Simulation summary

Compound	Space group	System	Theory	Remark	Result
tetragonal LaIrSn₃	No. 107	-	LDA	-	calculated band-gap energy 0.00 eV
orthorhombic BeHg₂Te₃	No. 36	-	PBEsol	without LO-TO splitting	highest phonon wavenumber at q = 0 (without LO–TO splitting) 448 cm-1
monoclinic InGa₂As₂Sb	No. 8	-	vdW-DF2	-	E_form -0.19 eV atom⁻¹
monoclinic Tilden's reagent	No. 14	at 4 GPa	rVV10	-	calculated band-gap energy 1.48 eV
orthorhombic BaCa₃SbTe₂Cl	No. 71	-	AM05	-	calculated band-gap energy 0.60 eV
Zr6MnIn2	P-62m	-	r2SCAN	-	frequency of the lowest Γ-point optical mode (negative values denote imaginary frequencies) 49.62 cm-1
AgZn2InSe4	I-42m	-	r²SCAN+rVV10	-	hole conductivity effective mass (directional harmonic mean) 0.237 mₑ
PrAuSi	P63mc	-	PET-OMat-S (machine-learned potential)	doubtful	B_0 88 GPa